Calculated properties

Within PBEsol, tetragonal SnTaSr₂O₆ (#123) is found to have a density of states within about 0.2 eV of the Fermi energy of 0.221 states/eV per atom.
K2TaNbO6 (P4/mmm) (+1.2% uniaxial strain along [001]) was studied in PET-OMat-S (machine-learned potential), where its strain energy equals 2.036 meV/atom and its uniaxial stress (+ tensile, − compressive) equals 4.076 GPa.
Within PBE, monoclinic GeSi₂N₄ (#6) (at a pressure of 10 GPa) is found to have a longest Si–neighbour distance in the first coordination sphere of 1.759 Å and a relative volume variation of -4.255 %.
Within SevenNet-0 (machine-learned potential), trigonal Mg₂STe (#156) (ε_biax = +2% in the (0001) plane) is found to have an atomic volume of 28.9 Å3/atom.
Within HSE06, hexagonal BeZrSi (#194) (ε_biax = -1.5% in the (101̄0) plane) is found to have a computed bandgap energy of 0.00 eV.
monoclinic MoW₇ (#12) (ε_biax = +2.4% in the (001) plane) was studied in r2SCAN, where its longest W–neighbour distance in the first coordination sphere equals 2.807 Å and its relative change in the (001) interplanar spacing equals -1.855 %.
tetragonal PtRuMn₆C₂ (#123) (using the Mn₆RuPtN₂ cell parameters) was studied in PBE (remark: doubtful), where its density of states within about 0.2 eV of the Fermi energy equals 0.740 states/eV per atom, its near-EF spin polarization equals 24.76 % and its maximum site-projected spin moment equals 3.318 μ_B.
trigonal MoZrN₂ (#164) (at a pressure of 7.5 GPa) was studied in PBEsol, where its atomic volume equals 10.6 Å3/atom.
Within PBEsol, triclinic TaSbO₅ (#1) (P1 site ordering, fraction of unlike pairs = 33%) is found to have a mass density of 6.578 g/cm3, a nearest-neighbor distance averaged over all atoms of 1.935 Å, a unit-cell parameter a of 5.462 Å, a b-axis lattice constant of 6.768 Å and a cell length c of 8.590 Å.
monoclinic Ga₃InN₄ (#8) (ε_biax = +1.5% in the (100) plane) was studied in GFN1-xTB (tight binding), where its atomic volume equals 14.2 Å3/atom.
Within PET-MAD-S 1.6 (machine-learned potential), tetragonal PbSnBa₂O₆ (#123) (ε_biax = -3% in the (100) plane, all other strains zero) is found to have a strain energy of 30.76 meV/atom and an average of the two in-plane principal stresses (tension taken as positive) of -11.88 GPa.
Within r2SCAN, orthorhombic TiHfSr₂O₆ (#38) (remark: doubtful) is found to have a mh* (harmonic average over directions) of 1.326 m_0.